{"compound": "tetragonal Mg2NaO10Ta3", "space_group": "P4/mmm, No. 123", "method": "GGA-PBE", "theoretical direct gap E_g,dir [eV]": 2.218}
{"compound": "trigonal ordered CdSe0.5Te0.5", "space_group": "P3m1, No. 156", "system": "-1.5% (0001) biaxial strain", "method": "PET-OMat-S (machine-learned potential)", "lowest q = 0 optical phonon frequency ν_opt (minus sign if imaginary) [cm⁻¹]": 30.29}
{"compound": "orthorhombic ordered Sn0.5Ge0.5S", "space_group": "Pmn21, No. 31", "method": "LDA", "formation energy [eV atom⁻¹]": -0.58}
{"compound": "tetragonal ordered Sc0.6In0.4N", "space_group": "I4/mmm, No. 139", "method": "GGA-PBE", "remark": "without LO-TO splitting", "highest-frequency Γ mode without LO–TO splitting [cm⁻¹]": 608}
{"compound": "orthorhombic AsBInSb", "space_group": "Pmm2, No. 25", "method": "PET-OMat-S (machine-learned potential)", "remark": "doubtful: the cell is unstable against strain in DFT", "isotropic shear modulus μ (Hill approximation) [GPa]": 14.42, "isotropic Young's modulus in the Voigt–Reuss–Hill (VRH) scheme [GPa]": 40.01, "Hill-averaged Poisson ratio": 0.387, "polycrystalline longitudinal elastic wave velocity v_l [km s⁻¹]": 3.700, "S-wave velocity of the polycrystalline material [km s⁻¹]": 1.586, "Debye temperature from elastic constants [K]": 186.7}
{"compound": "cubic O7SZn4", "space_group": "F-43m, No. 216", "method": "LDA", "density of states N(E) averaged over approximately E_F ± 0.4 eV [states/eV per atom]": 0.144, "isotropic shear modulus μ (Hill approximation) [GPa]": 35.02, "isotropic Young's modulus in the Voigt–Reuss–Hill (VRH) scheme [GPa]": 97.61, "C11 [GPa]": 174.4, "C12 [GPa]": 142.6, "C44 [GPa]": 58.96}
{"compound": "cubic Ga16Ni7Ti6", "space_group": "Fm-3m, No. 225", "system": "pressure: 1.5 GPa", "method": "GGA-PBEsol", "atomic volume [Å³ per atom]": 13.7}
{"compound": "orthorhombic ordered Si0.5Ge0.25Sn0.25", "space_group": "Pmma, No. 51", "system": "uniaxial strain ∥ [100]: +1.6%", "method": "SevenNet-0 (machine-learned potential)", "total energy per atom referenced to zero strain [meV atom⁻¹]": 1.066, "uniaxial stress σ (positive in tension) [GPa]": 0.883}